Calculated properties

At the DFT (LDA) level, NbW₃Ni₄Ge₄ in Pm, #6 (remark: doubtful: it includes the strain energy of another functional's geometry) shows an energy of mixing ΔE_mix (reference states: NbNiGe and WNiGe, both in space group Pnma) of -8.565 meV atom⁻¹.